First-principles data

r2SCAN run on zinc blende ZnTe, N hopping between interstitial positions, q = -1 (remark: The final single points moved r2SCAN's barrier by +0.13 eV, so it depends on the k-points, or on which electronic state a run finds) finished: 3D migration barrier = 0.80 eV